Simulation summary

Formula & Space group & System & Functional & Remark & Result \\
\hline
InGaZnO4 & P2/m & Zn on In's site, with its cations ordered, on the In site with 6 O neighbours at a mean 2.19 Å, net spin 1 μB at charge 0 and 0 μB at charge -1, in a metastable form at charge -1 & HSE06 & such barriers missed their lab check, and real ones can be far lower & classical electron capture barrier at charge 0 from the configuration coordinate diagram 0.99 eV \\
m-zirconia & - & oxygen-site vacancy ($\mathrm{V_{O}}$), O site with Zr coordination number 4 and average bond distance 2.21 Å, supercell moment 1 μB for charge +1, 0 μB for charge 0, metastable atomic arrangement for charge +1 & HSE06 & such barriers missed their lab check, and real ones can be far lower & classical electron capture barrier at charge +1 from the configuration coordinate diagram 0.16 eV; Marcus electron-capture barrier, q = +1 0.14 eV \\
4H-silicon carbide & - & substitutional mercury impurity at the silicon site ($\mathrm{Hg_{Si}}$), Si(h) site, total magnetization 2 μ_B (q = 0) and 1 μ_B (q = -1) & DD-r2SCAN & from an extrapolated curve; such barriers missed their lab check, and real ones can be far lower & hole capture barrier E$_b$ (classical, CCD, initial charge state q = -1) 0.88 eV \\
monoclinic HfO2 & P21/c & Li on Hf's site, net spin 1 μB at charge 0 and 0 μB at charge -1 & HISS & the host also self-traps holes; from an extrapolated curve; such barriers missed their lab check, and real ones can be far lower & hole capture barrier E$_b$ (classical, CCD, initial charge state q = -1) 0.02 eV \\
quartz (silica) & P3$_2$21, no. 154 & iron in an interstitial position ($\mathrm{Fe_{i}}$), spin magnetic moments of 3 and 2 μB in charge states -1 and -2, respectively, metastable in charge state -1 & HSE06 & a real capture probably passes through an excited state; such barriers missed their lab check, and real ones can be far lower & classical electron capture barrier at charge -1 from the configuration coordinate diagram 0.01 eV; Marcus electron-capture barrier, q = -1 0.00 eV \\
cubic diamond (carbon) & - & ruthenium on a lattice site ($\mathrm{Ru_{C}}$), M$_{tot}$ = 0 μ_B at q = 0, M$_{tot}$ = 1 μ_B at q = -1 & HISS & from an extrapolated curve; such barriers missed their lab check, and real ones can be far lower & classical electron capture barrier at charge 0 from the configuration coordinate diagram 0.13 eV \\
zinc-blende Si$_{0.5}$Ge$_{0.5}$ & F-43m, no. 216 & germanium interstitial ($\mathrm{Ge_{i}}$), chemically ordered alloy, total spin moment of 0 μ_B in the +2 charge state and 1 μ_B in the +1 charge state & r²SCAN & one charge is never the lowest (negative U); from an extrapolated curve; such barriers missed their lab check, and real ones can be far lower & hole capture barrier E$_b$ (classical, CCD, initial charge state q = +1) 0.65 eV \\
β-Si3N4 & P63/m & O on N's site, on the N site with 3 Si neighbours at a mean 1.73 Å, net spin 1 μB at charge 0 and 0 μB at charge -1 & r²SCAN & one charge is never the lowest (negative U); such barriers missed their lab check, and real ones can be far lower & classical electron capture barrier at charge 0 from the configuration coordinate diagram 0.07 eV; Marcus electron-capture barrier, q = 0 0.07 eV; hole capture barrier from Marcus theory (initial charge state -1) 0.80 eV \\